Task: estimate the MACE-MPA-0 (machine-learned potential) result for Al1 Bi1 Hg2 O6 [R3].
Answer: volume 13.5 Å³ per atom